{"compound": "In3P2Sb", "space_group": "C222", "method": "r2SCAN", "remark": "doubtful: it includes the strain energy of another functional's geometry", "ΔE vs. I-4m2 order [meV per atom]": -0.402}
{"compound": "Ga2InN3", "space_group": "C222", "method": "PBEsol", "ΔE vs. I-4m2 order [meV per atom]": 1.316}